Calculated properties

an α-In2Se3-type monolayer of In2Se3 at the transition state of uniform reversal with its dipole like the polar form's, the polar form is taken with its fourfold metal below and sixfold above, in an applied vertical field D/ε0, positive upward, atoms held fixed by PBEsol (remark: not checked against measurements) -> E_rel w.r.t. the polar form at an E-field of -2 V/nm 46.11 meV per 5-atom cell, E_rel w.r.t. the polar form at an E-field of -1 V/nm 43.34 meV per 5-atom cell, E_rel w.r.t. the polar form at an E-field of -0.4 V/nm 41.72 meV per 5-atom cell, E_rel w.r.t. the polar form at an E-field of 0 V/nm 40.67 meV per 5-atom cell, E_rel w.r.t. the polar form at an E-field of 0.4 V/nm 39.63 meV per 5-atom cell, E_rel w.r.t. the polar form at an E-field of 1 V/nm 38.10 meV per 5-atom cell